We ran DFT-PBEsol on NbMoAs2 (space group Imm2) (m/n superlattice, m = 1, n = 1) and found that its transverse elastic wave velocity in the polycrystal is 3.462 km/s and its θ_D^el is 451.1 K.
When LaCuAuGaGe (space group Imm2) (m/n superlattice, m = 1, n = 1) is calculated with DFT-PBEsol, the transverse elastic wave velocity in the polycrystal is 2.107 km/s and the θ_D^el is 263.0 K.
We ran DFT-PBEsol on AlGaS2Te (space group Imm2) (m/n superlattice, m = 1, n = 1) and found that its transverse elastic wave velocity in the polycrystal is 2.285 km/s and its θ_D^el is 257.2 K.
When SrMgCoGa2 (space group P4/mmm) is calculated with DFT-PBEsol, the transverse elastic wave velocity in the polycrystal is 2.692 km/s and the θ_D^el is 327.1 K.
When ZrTaV4 (space group F-43m) (m/n superlattice, m = 1, n = 1) is calculated with vdW-DF2, the transverse elastic wave velocity in the polycrystal is 1.454 km/s and the θ_D^el is 193.1 K.
When TiRu2 (space group Cmmm) is calculated with DFT-PBEsol, the transverse elastic wave velocity in the polycrystal is 2.700 km/s and the θ_D^el is 375.5 K.
We ran DFT-r2SCAN on TiWCoAg (space group Pm) and found that its transverse elastic wave velocity in the polycrystal is 2.326 km/s and its θ_D^el is 315.9 K.
We ran DFT-PBEsol on MgZnC (space group P4/mmm) (m/n superlattice, m = 2, n = 2) and found that its transverse elastic wave velocity in the polycrystal is 4.168 km/s and its θ_D^el is 597.2 K.
We ran DFT-PBEsol on Pt2B (space group Pnnm) and found that its transverse elastic wave velocity in the polycrystal is 1.942 km/s and its θ_D^el is 278.6 K.
When Pd4TeS (space group P-6m2) (m/n superlattice, m = 1, n = 1) is calculated with DFT-PBEsol, the transverse elastic wave velocity in the polycrystal is 1.533 km/s and the θ_D^el is 200.6 K.
When MgSiAsP (space group I212121) (m/n superlattice, m = 1, n = 1) is calculated with DFT-PBEsol, the transverse elastic wave velocity in the polycrystal is 3.136 km/s and the θ_D^el is 372.9 K.